| formula | space group | system | method | remark | E_form [eV] |
|---|---|---|---|---|---|
| spinel ZnCr2Se4 | - | neutral vacant Se site, 28-atom cell, from the pure elements | PET-OMat-S (machine-learned potential) | - | 2.75 |
| rutile-type iridium oxide | - | neutral vacant O site, 24-atom cell, Ir-rich | DFT (PBE) | - | 2.11 |
| Mo1 Nb1 S4 | P-6m2 | neutral Nb-on-Mo antisite, 24-atom cell, from the pure elements | SCAN | doubtful: it includes the strain energy of another functional's geometry | -0.53 |
| ordered Si0.5Ge0.5 | Ama2 | neutral vacant Si site (next to 1 Ge and 3 Si), 32-atom cell, Ge-rich | DFT (r2SCAN) | doubtful: a label or description may not fit the structure that was computed | 2.78 |